| Formula | Symmetry | System | Functional | Result | experiment |
|---|---|---|---|---|---|
| LuNi(150) | Cmcm, No. 63 | ISPIN = 1 | DFT (r2SCAN) | E_surf 1.43 J/m^2 | - |
| Bi2Hf2N | R-3m, No. 166 | - | vdW-DF-cx | formation energy from the elements -0.86 eV per atom | - |
| AsKSn | P6_3mc, No. 186 | - | DFT (r2SCAN) | compression modulus 29 GPa | - |
| STe2 | C2, No. 5 | - | HSE06 with spin-orbit coupling | theoretical E_gap 0.99 eV | - |
| HgC12F23 | P-1 | - | DFT (r2SCAN) | optical dielectric constant calculated with r2SCAN 2.06 | - |
| Tl2HfO3 | Cmc21 | - | DFT (r2SCAN) | V/N 19.0 Å³ per atom | - |
| Mg16O32PoSi7 | P-43m, No. 215 | - | r2SCAN0 | theoretical E_gap 6.25 eV | - |
| Mg11Al6Ti6O32 | C2/m | ion: Cu, by: interstitial, directions: 1 | a learned potential (on structures that it relaxed and DFT didn't) | MLIP migration barrier of interstitial Cu along the lowest-energy path 3.21 eV | - |
| chalcopyrite zinc tin arsenide | - | - | hybrid DFT (HSE06) | theoretical smallest direct band-gap energy Eg,dir 0.69 eV; theoretical Eg^SOC 0.57 eV | band gap = 0.73 eV, band gap = 0.73 eV (chalcopyrite, 300 K) |
| CaFe2Pt | Cmcm, No. 63 | - | DFT (r2SCAN) | compression modulus 81 GPa | - |
| Ga5Ru4Ti | Cmmm, No. 65 | - | DFT (r2SCAN) | density 9.55 g/cm3; formation energy with respect to competing phases 31 meV per atom; cohesive energy (E_coh) 4.91 eV per atom; DOS at the Fermi level 0.37 per eV per atom | - |
| La7Sc | Cmmm, No. 65 | - | DFT (r2SCAN) | maximum atomic magnetic moment μ_max 0.71 μB; net magnetization 0.00 T; abs((N_↑ − N_↓)/(N_↑ + N_↓)) at EF 0.00 %; ferromagnetic stabilization energy relative to the lowest competing magnetic order -31 meV per magnetic atom | - |
| BiLa7O12 | R-3, No. 148 | - | r2SCAN+rVV10 | compression modulus 119 GPa | - |
| O5TiTl2 | Pnma, No. 62 | - | DFT (r2SCAN) | V/N 12.9 Å³ per atom | - |
| CoCsO4Si | Pna2_1, No. 33 | - | r2SCAN+U | maximum atomic magnetic moment μ_max 2.88 μB; net magnetization 0.00 T; ferromagnetic stabilization energy relative to the lowest competing magnetic order -10 meV per magnetic atom | - |
| C12GeSi11 | P31m, No. 157 | - | HSE06+D3 | theoretical E_gap 2.99 eV | - |
| Al2As2Ni15Zn12 | C2/m, No. 12 | - | DFT (r2SCAN) | density 8.31 g/cm3; formation energy with respect to competing phases 31 meV per atom; cohesive energy (E_coh) 3.52 eV per atom; DOS at the Fermi level 0.34 per eV per atom | - |
| In6Ni4Pt6Sb3TeZr10 | P1, No. 1 | neutral missing In atom, indium-rich environment | DFT (r2SCAN) | defect formation enthalpy ΔHf 3.39 eV | - |
| Ba4Cu3O7 | I-43m, No. 217 | - | r2SCAN+U | V/N 16.4 Å³ per atom | - |
| GeSc2Te(10-17) | R-3m, No. 166 | - | DFT (r2SCAN) | WF 4.47 eV | - |
| ordered GaAs0.25P0.75 | P-43m, No. 215 | - | r2SCANh | magnetization M 0.00 μB per atom | - |
| Sc2WRe5N12 | Amm2 | - | DFT (r2SCAN) | G 139 GPa; Young's modulus of elasticity 343 GPa | - |
| As3Cs8Ge12Li4Sb | R3, No. 146 | - | the study of doping limits (r2SCAN, against HSE06's band edges) | p-type dopability limit above the valence band edge 0.54 eV; n-type doping limit (E_CBM − EF) 0.87 eV; lesser of the p-type doping limit above EV and the n-type doping limit below EC 0.54 eV | - |
| Na3Se4V | P2_1/c, No. 14 | - | hybrid DFT (HSE06) | theoretical smallest direct band-gap energy Eg,dir 1.87 eV | - |